r²SCAN run on Pb2Fe2OS2F2 [I4/mmm], at 4 GPa finished: unit-cell parameter a = 3.957 Å, unit cell dimension c = 18.14 Å, crystal density = 7.535 g/cm^3, average nearest-neighbor distance = 2.340 Å, distance from iron to the closest atom in its first coordination shell = 1.978 Å, distance from Fe to its farthest first-shell neighbor = 1.978 Å